Calculated properties

r²SCAN predicts that the (110) Bi2Ni surface [Pa-3] (4.6 Å thick film) (remark: doubtful: the average over energy may be far from the value at the Fermi level itself, and can even change the other way) has a density of states within about 0.4 eV of the Fermi level of 0.531 states/eV per atom.
LDA predicts that As2Ru3 [P-3m1] has a density of states within about 0.4 eV of the Fermi level of 0.720 states/eV per atom.
HSEsol gives a Mn-for-Ni substitution (Mn(Ni)) (next to 6 Fe and 6 Ni) in Fe2Ni7 [P-31m] (1 out of 21) (remark: doubtful: the cells may be in different spin or electronic states, so their differences needn't come from the stated change) a density of states within about 0.4 eV of the Fermi level of 0.286 states/eV per atom, a spin polarisation near the Fermi level of -38.11 %, a net spin moment of the cell of 40.07 μB and a largest spin moment on one atom of 3.852 μB.
r2SCAN+SOC predicts that AgAuCa6 [I4/mmm] has a density of states within about 0.4 eV of the Fermi level of 0.827 states/eV per atom.